Calculated properties

Hf5Te4 (I4/m), Na substituting for Hf (12-fold site), 1 in 15 by r2SCAN → substitution energy 1.43 eV
trigonal RbCdCrCl6 (P312, #149), titanium replacing chromium (Ti_Cr), 1 out of 6 by PBEsol → substitution energy -1.92 eV
A15 Mo3Ge (Pm-3n), Rh substituting for Mo, 1 in 24 by PET-OMat-S (machine-learned potential) → substitution energy 0.57 eV
CaC2-type YC2, selenium replacing carbon (Se_C), 1 out of 16 by PBEsol → substitution energy 1.20 eV
TiMo2Si2C5 (R3m), Ta substituting for Ti, 1 in 4 by MS0 (remark: doubtful: it includes the strain energy of another functional's geometry) → substitution energy 0.56 eV
hexagonal Ca3BPO3 (P6_3/mmc, #194), germanium replacing boron (Ge_B), 1 out of 6 by PBEsol → substitution energy 4.21 eV
A15 Nb3Ge (Pm-3n), Li substituting for Nb, 1 in 24 by HSE06 → substitution energy 0.60 eV
monoclinic ordered In0.5Ga0.5P0.75Sb0.25 (Pm, #6), arsenic replacing antimony (As_Sb), 1 out of 4 by r2SCAN → substitution energy -0.97 eV
In7As5Sb2 (I-4m2), Pb substituting for In (site 4 of 4), 1 in 14 by LDA (remark: doubtful: it includes the strain energy of another functional's geometry) → substitution energy 1.12 eV
monoclinic Cd2SnBr6 (C2/m, #12), mercury replacing cadmium (Hg_Cd), 1 out of 8 by LDA (remark: doubtful: it includes the strain energy of another functional's geometry) → substitution energy 1.18 eV
moissanite-6H (SiC), palladium replacing silicon (Pd_Si) (site 3 of 3), 1 out of 24 by MACE-MPA-0 (machine-learned potential) → substitution energy 3.96 eV
rhombohedral KNa2Cu3P2 (R-3m, #166), silver replacing copper (Ag_Cu), 1 out of 12 by LDA (remark: doubtful: it includes the strain energy of another functional's geometry) → substitution energy 0.18 eV
famatinite-type Cu3AsSe4, tungsten replacing copper (W_Cu) (site 2 of 2), 1 out of 12 by r2SCAN → substitution energy 1.01 eV
M'-LuTaO4 (P2/c, #13), gold replacing tantalum (Au_Ta), 1 out of 4 by PET-MAD-S 1.6 (machine-learned potential) → substitution energy 12.55 eV
tetragonal Ti2FeRh5B2 (P4/mbm, #127), palladium replacing rhodium (Pd_Rh) (14-fold site), 1 out of 20 by PET-OMat-S (machine-learned potential) → substitution energy 0.57 eV
rhombohedral HfCoPtIn (R3m, #160), mercury replacing indium (Hg_In), 1 out of 8 by optPBE-vdW (remark: doubtful: it includes the strain energy of another functional's geometry) → substitution energy 0.86 eV
monoclinic Hf2Zr2Al2C5 (Cm, #8), iron replacing aluminum (Fe_Al) (4-fold site), 1 out of 6 by LDA (remark: doubtful: it includes the strain energy of another functional's geometry) → substitution energy 1.21 eV
tetragonal AgCd2InSe4 (I-42m, #121), mercury replacing silver (Hg_Ag), 1 out of 4 by PET-MAD-S 1.6 (machine-learned potential) → substitution energy 0.27 eV
ramsdellite TiO2 (Pnma), Ce substituting for Ti, 1 in 8 by HSE06 → substitution energy 0.00 eV
TiSn3S7Te (P3m1), Se substituting for S (site 2 of 7), 1 in 21 by PET-OMAD-S (machine-learned potential) (remark: doubtful: it includes the strain energy of another functional's geometry) → substitution energy 0.19 eV
Y2GeCl2, Br substituting for Cl in a sheet, 1 in 14 by r2SCAN → substitution energy 0.37 eV
monoclinic ordered SnGe0.5Si1.5N4 (Cm, #8), oxygen replacing nitrogen (O_N) (site 1 of 6), 1 out of 16 by PBEsol → substitution energy -1.45 eV
tetragonal NiCu6Zn (P4/mmm, #123), platinum replacing copper (Pt_Cu) (site 1 of 2), 1 out of 24 by r2SCAN+rVV10+SOC (remark: doubtful: it includes the strain energy of another functional's geometry) → substitution energy -0.54 eV
YRuIn3 (Pm-3m), Co substituting for Ru, 1 in 6 by PBEsol (remark: doubtful) → substitution energy 0.49 eV
A15 V3Au, lanthanum replacing vanadium (La_V), 1 out of 24 by r2SCAN → substitution energy 2.62 eV
monoclinic BaPt3 (C2/m, #12), hafnium replacing barium (Hf_Ba) (20-fold site), 1 out of 9 by BEEF-vdW (remark: doubtful: it includes the strain energy of another functional's geometry) → substitution energy 1.39 eV
tetragonal ordered Sc0.8Al0.2N (I4/m, #87), cadmium replacing scandium (Cd_Sc), 1 out of 12 by r2SCAN → substitution energy 6.62 eV
orthorhombic ordered Ga0.75Al0.25N (Fmm2, #42), tin replacing aluminum (Sn_Al), 1 out of 4 by BEEF-vdW → substitution energy 4.83 eV
trigonal Sn3Pt2S8Se2 (P3m1, #156), phosphorus replacing sulfur (P_S) (site 5 of 8), 1 out of 24 by TM (remark: doubtful: it includes the strain energy of another functional's geometry) → substitution energy 0.88 eV
SrMgPd5P2 (P4/mmm), Se substituting for P, 1 in 8 by AM05 (remark: doubtful: it includes the strain energy of another functional's geometry) → substitution energy 0.67 eV
AlB2-type MgB2 (P6/mmm), Ga substituting for B, 1 in 48 by PET-MAD-S 1.6 (machine-learned potential) → substitution energy 1.82 eV
Cs2UO4 (I4/mmm), V substituting for U, 1 in 5 by HSE06 (remark: doubtful: it includes the strain energy of another functional's geometry) → substitution energy 6.65 eV